Q: What does DFT (r2SCAN) give for half-Heusler PdSbYb?
A: The calculated density is 9.40 g cm⁻³.

Q: What does hybrid DFT (HSE06) give for Cl2H2Mn (C2/m)?
A: The computed energy gap is 4.63 eV.

Q: What does DFT (r2SCAN) give for Bi2Hf4V (I4/mcm)?
A: The Bi 6p orbital occupancy per atom is 3.7 and the band center ε_6p − E_F of occupied Bi states is -2.57 eV.

Task: estimate the DFT (r2SCAN) result for L21 Ag2InY (remark: metallic, and in good metals electrons carry most of the heat).
Answer: electronic thermal conductivity LσT at 300 K (Wiedemann–Franz) 35 W/(m K), bulk modulus divided by modulus of rigidity 3.18, longitudinal sound velocity 3.82 km/s, shear wave velocity 1.80 km/s, mean acoustic wave velocity 2.03 km/s, Debye temp. 219 K and κ_L,min 0.54 W/(m K)